Calculated properties

Task: estimate the r2SCAN meta-GGA result for ReMoSe₄ in P6̄m2, No. 187.
Answer: electronic DOS in a window of about ±0.2 eV centered on the Fermi energy 0.550 states/eV per atom

Q: What does DFT (PBEsol) give for Pb2HfRuO6 in I4mm?
A: The electronic DOS in a window of about ±0.2 eV centered on the Fermi energy is 0.305 states/eV per atom, the spin polarization ratio near the Fermi energy is -80.35 % and the largest atomic spin magnetic moment is 1.356 Bohr magnetons.

Task: estimate the DFT-LDA result for GaNiCe in P6̄2m, No. 189.
Answer: electronic DOS in a window of about ±0.2 eV centered on the Fermi energy 0.992 states/eV per atom

Task: estimate the r²SCAN+D3(BJ) result for In₂TeP in Imma, No. 74 (under 6 GPa pressure).
Answer: electronic DOS in a window of about ±0.2 eV centered on the Fermi energy 0.169 states/eV per atom

Q: What does DFT (PBE) give for α-Sn in Fd-3m (remark: doubtful)?
A: The electronic DOS in a window of about ±0.2 eV centered on the Fermi energy is 0.057 states/eV per atom.

Task: estimate the DFT (PBE) result for ordered Ta₀.₂₅Nb₀.₇₅C in Pmmm, No. 47 (ε_[001] = +3%, uniaxial).
Answer: electronic DOS in a window of about ±0.2 eV centered on the Fermi energy 0.352 states/eV per atom

Task: estimate the r²SCAN+D3(BJ) result for Sn₂CuAg₅ in Pmm2, No. 25 (ε_[010] = +0.5%, uniaxial).
Answer: electronic DOS in a window of about ±0.2 eV centered on the Fermi energy 0.259 states/eV per atom

Task: estimate the DFT (PBE) result for In₂KCSb in P4mm, No. 99 (under biaxial strain of +3% in the (001) plane).
Answer: electronic DOS in a window of about ±0.2 eV centered on the Fermi energy 0.380 states/eV per atom and mean biaxial stress (tension positive) 2.114 GPa